{"formula": "amorphous SiO2 with 4.1 OH/nm²", "case": "reaction C11H19O2* + H2 → Hthd + H* at a full inhibitor layer of 2,2,6,6-tetramethyl-3,5-heptanedione (enol) (bound by Hthd + OH* → C11H19O2* + H2O; 1.4 per nm²), supercell area 1.45 nm², p_gas = 10 Pa", "xc": "transition-state theory on ωB97M-V//r2SCAN+rVV10", "remark": "r2SCAN+rVV10 missed its lab check on layers' densities and losses; one patch of a glass that a learned potential made; the reference surface relaxed to a lower form; the slab has a lower form", "Arrhenius activation energy of the reaction from the adsorbed state (250 °C) [eV]": 2.15, "log10 of the rate constant of the reaction from the adsorbed state in s⁻¹ (250 °C)": -9.8, "log10 of the reverse rate constant in s⁻¹ (250 °C)": -1.0, "Arrhenius activation energy of desorption of the gaseous product (250 °C) [eV]": 0.89, "log10 of the rate constant of desorption of the gaseous product in s⁻¹ (250 °C)": 9.3, "log10 of the reaction probability per collision (250 °C)": -23.3}